HSE06 predicts that H_i near the Al₂SiO₅/GaN(0001) interface (N-face (0001̄) GaN/Al₂SiO₅ interface 2, 5.1 Å on the GaN side, bonded to 1 N in charge state +1, to 3 Ga in charge state -1) (remark: one site in one model; a metastable level; this method missed its lab check) has a vertical level above valence band of GaN (charge 0 to -1) of 3.09 eV, a relaxation energy after the vertical transition (charge 0 to -1) of 1.11 eV, a vertical level above valence band of GaN (charge -1 to 0) of 1.07 eV, a relaxation energy after the vertical transition (charge -1 to 0) of 0.91 eV and a mass-weighted displacement ΔQ between the charge states (0/-1) of 2.3 amu^½ Å.